Relaxed structures from a DFT study of CHCCHCCHC adsorbed on Rh(100)

They can include metastable forms and reference structures, such as a clean host or a free molecule. Learned potentials proposed many of the starting structures, and made any amorphous part.

A slab (C6H3Rh80), relaxed in rev-vdW-DF2 with the first 48 atoms held:
89
Lattice="10.7803 0 0 0 10.7803 0 0 0 22.5" pbc="T T F"
Rh 0 0 6
Rh 2.695 0 6
Rh 5.39 0 6
Rh 8.085 0 6
Rh 0 2.695 6
Rh 2.695 2.695 6
Rh 5.39 2.695 6
Rh 8.085 2.695 6
Rh 0 5.39 6
Rh 2.695 5.39 6
Rh 5.39 5.39 6
Rh 8.085 5.39 6
Rh 0 8.085 6
Rh 2.695 8.085 6
Rh 5.39 8.085 6
Rh 8.085 8.085 6
Rh 1.347 1.347 7.906
Rh 4.043 1.347 7.906
Rh 6.738 1.347 7.906
Rh 9.433 1.347 7.906
Rh 1.347 4.043 7.906
Rh 4.043 4.043 7.906
Rh 6.738 4.043 7.906
Rh 9.433 4.043 7.906
Rh 1.347 6.738 7.906
Rh 4.043 6.738 7.906
Rh 6.738 6.738 7.906
Rh 9.433 6.738 7.906
Rh 1.347 9.433 7.906
Rh 4.043 9.433 7.906
Rh 6.738 9.433 7.906
Rh 9.433 9.433 7.906
Rh 0 0 9.811
Rh 2.695 0 9.811
Rh 5.39 0 9.811
Rh 8.085 0 9.811
Rh 0 2.695 9.811
Rh 2.695 2.695 9.811
Rh 5.39 2.695 9.811
Rh 8.085 2.695 9.811
Rh 0 5.39 9.811
Rh 2.695 5.39 9.811
Rh 5.39 5.39 9.811
Rh 8.085 5.39 9.811
Rh 0 8.085 9.811
Rh 2.695 8.085 9.811
Rh 5.39 8.085 9.811
Rh 8.085 8.085 9.811
Rh 1.346 1.331 11.728
Rh 4.038 1.351 11.737
Rh 6.73 1.357 11.714
Rh 9.432 1.351 11.739
Rh 1.363 4.013 11.708
Rh 4.052 4.038 11.732
Rh 9.433 4.032 11.727
Rh 6.749 4.055 11.747
Rh 1.356 6.743 11.711
Rh 4.043 6.742 11.734
Rh 9.439 6.726 11.72
Rh 6.746 6.752 11.738
Rh 1.337 9.427 11.747
Rh 4.03 9.433 11.737
Rh 6.725 9.44 11.722
Rh 9.43 9.427 11.706
Rh 5.39 0.012 13.548
Rh 0.092 5.334 13.544
Rh 2.704 5.385 13.539
Rh 5.368 8.095 13.55
Rh 2.683 0.002 13.554
Rh 8.075 0.031 13.617
Rh 2.684 2.684 13.553
Rh 5.404 2.689 13.553
Rh 8.11 2.71 13.647
Rh 10.765 2.671 13.643
Rh 5.37 5.394 13.55
Rh 2.669 8.077 13.555
Rh 7.998 5.411 13.655
Rh 10.76 7.98 13.695
Rh 8.026 8.114 13.682
Rh 10.774 10.721 13.654
C 9.394 9.593 14.587
C 9.547 4.861 14.964
C 9.461 3.446 15.067
C 9.422 7.337 15.132
C 8.992 6.024 15.58
C 8.974 8.623 15.578
H 9.427 2.932 16.042
H 8.341 5.954 16.464
H 8.386 8.853 16.477

A slab (C6H3Rh80), relaxed in rev-vdW-DF2 with the first 48 atoms held:
89
Lattice="10.7803 0 0 0 10.7803 0 0 0 22.5" pbc="T T F"
Rh 0 0 6
Rh 2.695 0 6
Rh 5.39 0 6
Rh 8.085 0 6
Rh 0 2.695 6
Rh 2.695 2.695 6
Rh 5.39 2.695 6
Rh 8.085 2.695 6
Rh 0 5.39 6
Rh 2.695 5.39 6
Rh 5.39 5.39 6
Rh 8.085 5.39 6
Rh 0 8.085 6
Rh 2.695 8.085 6
Rh 5.39 8.085 6
Rh 8.085 8.085 6
Rh 1.347 1.347 7.906
Rh 4.043 1.347 7.906
Rh 6.738 1.347 7.906
Rh 9.433 1.347 7.906
Rh 1.347 4.043 7.906
Rh 4.043 4.043 7.906
Rh 6.738 4.043 7.906
Rh 9.433 4.043 7.906
Rh 1.347 6.738 7.906
Rh 4.043 6.738 7.906
Rh 6.738 6.738 7.906
Rh 9.433 6.738 7.906
Rh 1.347 9.433 7.906
Rh 4.043 9.433 7.906
Rh 6.738 9.433 7.906
Rh 9.433 9.433 7.906
Rh 0 0 9.811
Rh 2.695 0 9.811
Rh 5.39 0 9.811
Rh 8.085 0 9.811
Rh 0 2.695 9.811
Rh 2.695 2.695 9.811
Rh 5.39 2.695 9.811
Rh 8.085 2.695 9.811
Rh 0 5.39 9.811
Rh 2.695 5.39 9.811
Rh 5.39 5.39 9.811
Rh 8.085 5.39 9.811
Rh 0 8.085 9.811
Rh 2.695 8.085 9.811
Rh 5.39 8.085 9.811
Rh 8.085 8.085 9.811
Rh 1.341 1.349 11.715
Rh 6.74 1.345 11.737
Rh 9.426 1.329 11.731
Rh 4.045 1.371 11.735
Rh 1.36 4.048 11.72
Rh 6.747 4.039 11.73
Rh 9.446 4.022 11.693
Rh 1.339 6.745 11.728
Rh 4.022 6.739 11.726
Rh 6.727 6.733 11.712
Rh 9.428 6.734 11.734
Rh 1.34 9.427 11.747
Rh 6.747 9.433 11.738
Rh 9.427 9.422 11.743
Rh 4.024 9.453 11.712
Rh 4.068 4.07 11.753
Rh 0.003 2.69 13.542
Rh 2.685 2.707 13.543
Rh 8.099 2.676 13.548
Rh 0.005 5.369 13.54
Rh 2.664 5.363 13.548
Rh 2.67 0.035 13.623
Rh 5.361 0.045 13.631
Rh 10.771 0.003 13.55
Rh 5.399 2.723 13.556
Rh 8.155 5.315 13.638
Rh 10.756 8.082 13.559
Rh 5.342 8.181 13.627
Rh 8.075 10.763 13.561
Rh 5.361 5.406 13.746
Rh 2.623 8.038 13.704
Rh 8 8.014 13.695
C 7.152 6.549 14.721
C 3.939 8.915 15.013
C 4.881 6.923 15.145
C 4 10.31 15.111
C 6.061 6.293 15.627
C 3.685 7.623 15.6
H 4.026 0.073 16.066
H 6.162 5.705 16.547
H 3.067 7.391 16.476
